CsAl3Sb2Te2 (I-4m2)
functional: HSE06+D3
volume per atom: 31.5 Å^3/atom

PdAu3Re4N8 (P6_3/mmc)
functional: DFT-r2SCAN
total magnetic moment per atom: 0.00 μ_B/atom

Ni37B36 (C2)
functional: DFT-r2SCAN
total magnetic moment per atom: 0.00 μ_B/atom

ordered Sc0.75In0.25N (Pm-3m)
functional: DFT-HSE06
calculated minimum direct energy gap: 1.80 eV

VW (Pm-3m), (310) surface plane
functional: DFT-r2SCAN
electron work function: 3.93 eV

LiC32O4N2H33 (P1), (010) surface plane
functional: r2SCAN+D4
remark: may be polar
surface formation energy: 0.13 J m-2

NiZnAs (F-43m), (111) surface, no spin
functional: DFT-r2SCAN
surface formation energy: 0.99 J m-2

Co3Ni4ZnGa4 (P-3m1), neutral Co monovacancy (V_Co)
functional: DFT-r2SCAN
total magnetic moment difference (cell with one vacancy minus perfect cell): 1.66 μB

Ba16GdSc14AlO40 (Pm), (20-1) surface
functional: DFT-r2SCAN
surface formation energy: 0.84 J m-2

MgMoN2 (P63/mmc), start: r²SCAN
functional: G0W0@r2SCAN
min. Eg^dir (G0W0, r2SCAN start): 2.29 eV
difference between the direct and fundamental band gaps (G0W0 from r2SCAN): 1.02 eV

Ca3SbO (Pm-3m), (210) surface
functional: DFT-r2SCAN
surface formation energy: 0.35 J m-2

Hf5CN4 (R-3m), neutral N monovacancy (V_N), N-rich
functional: DFT-r2SCAN
formation enthalpy: 3.34 eV